First-principles data

Within r²SCAN+rVV10, an unsupported (011) nanosheet comprising 8 cationic layers of orthorhombic Pca21-HfO$_{2}$ (polar along c, 1 N_O (positive face) and 1 F_O (negative face) per 37 Å² surface cell) (remark: not checked against measurements) is found to have an average bond length in cation layer 1 from the positive polar surface of 2.074 angstrom, an average bond length in cation layer 2 from the positive polar surface of 2.147 angstrom, an average bond length in cation layer 3 from the positive polar surface of 2.137 angstrom, an average bond length in cation layer 4 from the positive polar surface of 2.130 angstrom, an average bond length in cation layer 5 from the positive polar surface of 2.130 angstrom and an average bond length in cation layer 6 from the positive polar surface of 2.129 angstrom.